Task: estimate the CCSD(T)//ωB97X-D3(BJ) result for gaseous GaCl3(OH2) (name: aquatrichlorogallium) (remark: not checked against measurements).
Answer: vertical ionization energy 11.46 eV, adiabatic IP 10.56 eV, vertical EA 0.30 eV, adiabatic electron affinity for forming the anion as weakly bound fragments 1.45 eV and vertical photodetachment energy of the anion (loosely associated fragments) 3.60 eV

Task: estimate the r2SCAN meta-GGA result for K diffusing interstitially in m-ZrO2 (path: the lowest for long-range travel along one line, charge +1) (remark: a rival form or path lies close; not checked against measurements).
Answer: migration volume ΔVm = ∂Em/∂P 8.0 Å^3, slope of migration energy vs. tensile biaxial strain in the (001) plane -107 meV/% and strain derivative of the migration barrier for uniaxial stress along [100] (tensile strain positive) -67 meV/%

Task: estimate the harmonic transition-state theory on rev-vdW-DF2 result for the reaction CH3C(O)O* + O* → CH2C(O)O* + OH* on the Rh(211) surface (remark: this method missed its lab check on barriers).
Answer: log10 of the forward rate constant in site⁻¹ s⁻¹ at 200 °C and unit coverages -3.1, log10 of the forward rate constant in site⁻¹ s⁻¹ at 300 °C and unit coverages -0.6, log10 of the forward rate constant in site⁻¹ s⁻¹ at 400 °C and unit coverages 1.3 and log10 of the reverse reaction rate per site in s⁻¹ at unit coverages and 300 °C 2.2

Task: estimate the ωB97M-V//ωB97X-D3(BJ) result for the gas-phase conversion of Rh(CH2CHCH2)(CO)2 to RhI(CO)2 via protonolysis by HI with release of CH3CHCH2 (remark: this method missed its lab check on activation energies).
Answer: ΔHTS (298 K, singlet, step 2 of 2, vs. separated reactants) 18.2 kJ/mol

Q: What does HSE06 hybrid DFT give for substitutional Ag on the Hf site (AgHf) in monoclinic HfO2 (lowest-energy configuration for each charge state) (remark: not checked against measurements)?
A: The Ω_rel for q = -1 with EF at the valence-band maximum is 3.6 Å^3, the relaxation volume for q = -1, EF at the CBM is 3.5 Å^3, the change in formation energy per unit tensile biaxial strain in the (001) plane for charge state -1 with the Fermi level at the valence band maximum is -146 meV/% and the strain sensitivity of the charged-state formation energy at the VBM, q = -1, uniaxial tensile stress along [100], signed per unit tensile strain is -28 meV/%.

Q: What does ωB97M-V//r²SCAN+rVV10 with a CCSD(T) cluster correction give for the reaction O-H* + O-GaEt2* → (O)2GaEt* + C2H6 (later ligand exchange; following O-H* + GaEt3 → O-GaEt2* + C2H6; the grafted Ga is bonded to one O and one OH of the surface) on amorphous SiO2 surface with an OH density of 4.1 nm⁻² (1.45 nm² supercell) (remark: r2SCAN+rVV10 missed its lab check on barriers; one patch of a glass that a learned potential made)?
A: The activation energy barrier (Ea) is 1.23 eV and the reverse activation barrier measured from the adsorbed final state is 1.78 eV.

Task: estimate the HSE06 on r²SCAN geometries result for an O atom (bonded to 3 In and 1 Ga at 1.96 to 2.27 Å) in amorphous 4:1:1 indium-gallium-zinc oxide (undefected host, quenched structure no. 3) (remark: such values missed their lab check; a learned potential made the glass).
Answer: nuclear quadrupole coupling constant C_Q of ¹⁷O 2.26 MHz

Task: estimate the ωB97M-V/C-PCM//B3LYP-D4 result for HCl-mediated Al–O bond scission in the Al2O3 model cluster Al(OH)F(H2O)-OAl(OH)2(H2O) in water (3 additional explicit water molecules, 1 M preassociated etchant, incoming ligand binds to the metal first) (remark: this method missed its lab check; includes the metal's uptake of water; the metal may hold too few waters; forms with a further bridge, which can be much lower, were left out).
Answer: complexation free energy at 25 °C (reactant complex minus separated reactants) -87.1 kJ/mol, Gibbs free energy of the first transition state (Al-Cl bond formation) relative to the separated reactants at 25 °C -48.4 kJ/mol, G(intermediate) − G(separated reactants) at 25 °C (bond intact, new non-aqua ligand on the metal) -80.2 kJ/mol, Gibbs free energy of TS2 (Al–O bond cleavage) relative to the separated reactants at 25 °C -1.0 kJ/mol and ΔG of the product complex vs. separated reactants (25 °C) -58.5 kJ/mol

Task: estimate the harmonic transition-state theory on r²SCAN+rVV10//rev-vdW-DF2 result for the reaction HCOOH* → CHOH* + O* on Ru(0001) precovered with 1.3 (EtCp) per nm² (1.59 nm² cell) (remark: the same calculation in rev-vdW-DF2 missed its lab check on clean surfaces' barriers; any barrier to entering the layer is left out).
Answer: base-10 logarithm of the reaction probability per incident gas molecule at 300 °C, if not blocked by the layer -1.4

Q: What does RPBE//rev-vdW-DF2 give for PF on Si-terminated RhSi(011) (MnP prototype, axes b < a < c) (remark: the same calculation in rev-vdW-DF2 missed its lab check)?
A: The reaction energy to form it from the gases HF, PH3 and H2 is -0.75 eV.

Task: estimate the r²SCAN+rVV10 result for acetic acid adsorbed on bare β-Ga2O3(010) (molecular adsorption, coverage 0.73 nm⁻²) (remark: the surface is metastable, as it has a lower form; at best metastable, as a reacted form is lower in r2SCAN+rVV10; a bond of the surface opens).
Answer: shortest adsorbate–surface O–Ga distance 1.86 angstrom, shortest adsorbate–surface C–O distance 1.47 angstrom, shortest hydrogen bond (O-H···O), adsorbate H to acceptor 1.50 angstrom, largest change in C-O bond length on adsorption 0.220 angstrom, largest change in O-H bond length on adsorption 0.043 angstrom and largest-magnitude change in C-C bond length on adsorption (signed) 0.016 angstrom

Task: estimate the TASK on r²SCAN geometries result for InP (F-43m) with Si replacing 3.7% of the In atoms (7.3×10²⁰ cm⁻³) (periodic dopant array, charge state q = 0, cell fixed to the undoped r2SCAN+rVV10 lattice, no SOC) (remark: the same calculation in HSE06 missed its lab check).
Answer: calculated host band gap change from the same number of free electrons alone (jellium countercharge, no dopant atoms) -0.026 eV

Task: estimate the CCSD(T)//ωB97X-D3(BJ) result for the ion-pair process e⁻ + Ge(SiH3)3 → [Ge(SiH3)2]⁻ + [SiH3]⁺ + e⁻ (gas phase) (remark: not checked against measurements).
Answer: minimum energy thermochemically required for the reaction at 0 K 8.47 eV

Task: estimate the ωB97M-V/SMD//B3LYP-D4 with no outer waters result for the aqueous [TiOCl2(OH)2]²⁻ ion (distorted trigonal bipyramidal, singlet).
Answer: lowest Ti–Cl WBI 0.43, maximum Ti–Cl bond order (Wiberg) 0.56, titanium–oxo Wiberg bond order (WBO) 1.74 and Ti–OH Wiberg bond index 0.68

Q: What does r²SCAN+rVV10//rev-vdW-DF2 give for the elementary step CHCN* → CH* + CN* on TiN(100) with mixed N/Ti termination (remark: not checked against measurements)?
A: The reaction energy with each species adsorbed separately is 1.21 eV.

Task: estimate the PBE0-D3(BJ)//ωB97X-D3(BJ) result for the gas-phase dissociative ionization e⁻ + SnH2(NMe3) → SnH(NMe3) + H⁺ + 2 e⁻ (remark: not checked against measurements).
Answer: minimum energy thermochemically required for the reaction at 0 K 16.29 eV

Task: estimate the DFT (PBEsol) result for ZnCu2Zr3 [Fd-3m] (r2SCAN-optimized geometry).
Answer: ρλ at constant λ 18.2 ×10⁻¹⁶ Ω m²

Q: What does scalar-relativistic CCSD(T) give for an isolated neutral Cr–Cu atom pair (state: lowest found, energy reference: free atoms) (remark: not checked against measurements)?
A: The energy relative to the separated atoms at R = 0.6 Å is 595.8 eV, the energy relative to the separated atoms at R = 0.7 Å is 333.8 eV, the energy relative to the separated atoms at R = 0.8 Å is 198.6 eV, the energy relative to the separated atoms at R = 0.9 Å is 121.9 eV, the energy relative to the separated atoms at R = 1.2 Å is 29.67 eV and the energy relative to the separated atoms at R = 1.3 Å is 18.58 eV.

Task: estimate the r2SCAN meta-GGA result for an In atom (neighbours O at 2.08, 2.08, 2.12, 2.24, 2.28 and 2.39 Å; nearest metal Ga at 3.01 Å) in low-density amorphous InGaZnO4 (4.75 g/cm³) (undefected host, quenched structure no. 2) (remark: not checked against measurements; a learned potential made the glass).
Answer: initial-state In 1s binding energy relative to the average for indium in the defect-free film -0.53 eV

Task: estimate the RPBE on rescaled rev-vdW-DF2 geometries result for Ag_Si in TaSi2(10-12) (Si termination, depth 1.9 Å) (remark: the same calculation in rev-vdW-DF2 missed its lab check on pure metals).
Answer: E_sub (Ag replacing Si, solid Ag and Si as references) 2.53 eV and solute segregation energy (zero at the corresponding site 4.2 Å deep, negative where this site is more stable) 0.16 eV

Task: estimate the r2SCAN meta-GGA result for (10-13)[1-210] symmetric tilt grain boundary in hcp Hf.
Answer: radius of the largest interstitial hole, to the nearest nucleus 2.46 angstrom

Q: What does ωB97X-D3(BJ) give for the gas-phase reaction HfCpCl3 + SiH(OSiH3)3 → Hf(Si(OSiH3)3)CpCl2 + HCl (second reactant: a molecular model of a hydride; surface modeled: silica)?
A: The newly formed Hf–Si bond distance in product 1 is 2.68 angstrom, the Mayer bond order of the first product's new hafnium–silicon bond is 0.92, the Hirshfeld partial charge on the Hf atom of the first product is 0.49 e, the r_H–Cl (new bond in product 2) is 1.28 angstrom and the Mayer's bond order for the new hydrogen-chlorine bond in the second-listed product is 0.99.

Q: What does ωB97M-V//ωB97X-D3(BJ) give for gaseous CrF5⁺ (in loosely held pieces, cation of: chromium pentafluoride) (remark: a ground state's spin is unsure; spin-contaminated)?
A: The multiplicity of the most stable spin state is 1.

Q: What does PBEsol ΔSCF on HSE06 geometries give for an O atom (bonded to 2 Al at 1.71 to 1.72 Å with an angle of 137°; 5.1 Å from the defect's centre; 1.5 Å into the amorphous Al2O3 from the interface at the N face (000-1) of Al0.25Ga0.75N) at an O vacancy (charge 0; 1.1 Å into the amorphous Al2O3 from the interface at the N face (000-1) of Al0.25Ga0.75N) in a stack of Al2O3/Al0.25Ga0.75N(0001) interface (remark: atoms' shifts narrowly missed their lab check; one small model of the interface; the glass has partly ordered; atoms move off their sites)?
A: The O 1s CLS vs. mean BE inside defect-free a-Al2O3 is -1.23 eV, the O 1s binding energy shift due to initial-state effects, relative to the line averaged over the interior of the amorphous Al2O3 before the defect is introduced is -1.01 eV and the core-hole relaxation contribution to the O 1s chemical shift vs. the defect-free a-Al2O3 interior average is -0.22 eV.

Q: What does RPBE-D3//r²SCAN+rVV10 give for SiH3(NMe2) adsorbed on bare MgO(100) (molecular adsorption, coverage 0.71 nm⁻²) (remark: not checked against measurements)?
A: The E_slab+ads − E_slab − E_ads,free is -1.14 eV.

Q: What does HSE06-D3(BJ)//r²SCAN+rVV10 give for the reaction Cl* + H* → HCl(g) (recombinative desorption) at neighbouring atoms of two dimers in one row (Ge-Cl and Ge-H) on otherwise H-covered Ge(001) with a (2×1) reconstruction (2.56 nm² supercell) (remark: not checked against measurements)?
A: The energy change of reaction, final state = separated products is 2.35 eV.

Q: What does DFT (PBEsol) give for GaN (wurtzite), B content 16.7% of cation sites (zero pressure, one Ga40B8N48 SQS) (remark: the same calculation in r2SCAN+rVV10 missed its lab check)?
A: The ε∞ (E ⊥ c) is 5.77 and the high-frequency dielectric constant parallel to the c axis is 6.06.

Task: estimate the optB88-vdW//r²SCAN+rVV10 result for the reaction [C4H7O]* + Mo(NtBu)2(NMe2)2 → NMe2* + [C4H7O]Mo(NtBu)2(NMe2)* (Mo(NtBu)2(NMe2)2 = bis(tert-butylimido)bis(dimethylamido)molybdenum) at a full inhibitor layer of butanal (bound by butanal → C4H7O* + ½ H2; 5.9 per nm²), less one molecule per cell, on bare molybdenum(110) (surface cell area 1.54 nm²) (remark: not checked against measurements; from a constrained structure, not a true saddle).
Answer: transition-state energy relative to the separated reactants 4.52 eV and transition-state energy relative to the adsorbed state 5.53 eV

Task: estimate the r²SCAN-D4//ωB97X-D3(BJ) result for the gas-phase dissociative electron attachment e⁻ + WO(OMe) → WO⁻ + OCH3 (remark: not checked against measurements).
Answer: minimum energy thermochemically required for the reaction at 0 K 3.55 eV

Task: estimate the harmonic transition-state theory on rev-vdW-DF2 result for the reaction CH2CH* → CH2C* + H* on Si-terminated IrSi(011) (axes b < a < c) (remark: this method missed its lab check on barriers).
Answer: log10 of the forward rate constant in s⁻¹ at 200 °C 0.3, log10 of the forward rate constant in s⁻¹ at 300 °C 2.7, log10 of the forward rate constant in s⁻¹ at 400 °C 4.3 and log10 of the reverse reaction rate per site in s⁻¹ at unit coverages and 300 °C 5.2

Q: What does r2SCAN meta-GGA give for an SnS-type monolayer of SnTe (in a form with the cell's two metals shifted opposite ways, on the polar form's lattice) (remark: not checked against measurements)?
A: The relative energy E_rel with the polar configuration as reference is 39.19 meV per 4-atom cell.

Q: What does LAK on r²SCAN geometries give for an H atom (neighbours Ga at 1.67 Å (which has 4 O), In at 2.01 Å (5 O); nearest O at 2.71 and 2.74 Å) at an O vacancy holding one H (charge -1; as H on metal; the missing O was bonded to 3 In and 1 Ga; nearest metals In at 2.0 Å, Ga at 2.1 Å, In at 2.5 Å, In at 3.3 Å and In at 3.6 Å) in amorphous indium gallium oxide with an atomic In:Ga ratio of 3:1 (remark: such values missed their lab check, which had only other elements; a learned potential made the glass; it may ionize in a larger cell; metals trap two of the electrons, and in HSE06 such forms are almost never as stable as charge +1; includes a lasting rearrangement of the glass)?
A: The quadrupolar coupling C_Q(²H) is 0.073 MHz and the asymmetry parameter η of the electric field gradient tensor is 0.08.